{"formula": "C7H8O9PbS", "sg": "P-1", "xc": "r2SCAN+rVV10 shifted to the HSE06 gap", "refractive index n (λ → ∞)": 1.82, "high-frequency relative permittivity": 3.33, "optical constant n at 589 nm": 1.87, "long-wavelength birefringence": 0.341, "birefringence at a wavelength of 589 nm": 0.397, "Vd": 22}
{"formula": "Rb3Sc3USe8 (rubidium scandium uranium selenide)", "sg": "R-3m", "xc": "r2SCAN+rVV10 shifted to the HSE06 gap", "refractive index n (λ → ∞)": 2.30, "high-frequency relative permittivity": 5.27, "optical constant n at 589 nm": 2.57, "long-wavelength birefringence": 0.242, "birefringence at a wavelength of 589 nm": 0.559, "direct absorption onset at α = 1 μm⁻¹ [eV]": 2.13}
{"formula": "C6H18Cl2N6Pt", "sg": "P2_1/c", "xc": "r2SCAN+rVV10 shifted to the HSE06 gap", "refractive index n (λ → ∞)": 1.73, "high-frequency relative permittivity": 2.99, "optical constant n at 589 nm": 1.76, "long-wavelength birefringence": 0.082, "birefringence at a wavelength of 589 nm": 0.088, "Vd": 39}
{"formula": "Na2LiSc3Se6", "sg": "C2/m", "xc": "r2SCAN shifted to the HSE06 gap", "refractive index n (λ → ∞)": 2.52, "high-frequency relative permittivity": 6.33, "optical constant n at 589 nm": 2.75, "long-wavelength birefringence": 0.199, "birefringence at a wavelength of 589 nm": 0.312, "direct absorption onset at α = 1 μm⁻¹ [eV]": 2.90}
{"formula": "Cs2LaBiSe4", "sg": "P2/m", "xc": "r2SCAN+rVV10 shifted to the HSE06 gap", "refractive index n (λ → ∞)": 2.56, "high-frequency relative permittivity": 6.57, "optical constant n at 589 nm": 2.85, "long-wavelength birefringence": 0.189, "birefringence at a wavelength of 589 nm": 0.317, "direct absorption onset at α = 1 μm⁻¹ [eV]": 2.71}
{"formula": "Li3Mg2BrO6", "sg": "C2/m", "xc": "r2SCAN shifted to the HSE06 gap", "refractive index n (λ → ∞)": 2.27, "high-frequency relative permittivity": 5.16, "optical constant n at 589 nm": 2.41, "long-wavelength birefringence": 0.064, "birefringence at a wavelength of 589 nm": 0.066, "Vd": 11}
{"formula": "NaHgMnCl5 (sodium mercury manganese chloride)", "sg": "C2/c", "xc": "r2SCAN+U+rVV10 shifted to the HSE06 gap", "refractive index n (λ → ∞)": 1.82, "high-frequency relative permittivity": 3.32, "optical constant n at 589 nm": 1.87, "long-wavelength birefringence": 0.041, "birefringence at a wavelength of 589 nm": 0.048, "Vd": 21}
{"formula": "PbPdNpO6 (lead palladium neptunium oxide)", "sg": "P-31c", "xc": "r2SCAN shifted to the HSE06 gap", "refractive index n (λ → ∞)": 2.56, "high-frequency relative permittivity": 6.54, "optical constant n at 589 nm": 2.86, "long-wavelength birefringence": 0.141, "birefringence at a wavelength of 589 nm": 0.150, "direct absorption onset at α = 1 μm⁻¹ [eV]": 2.39}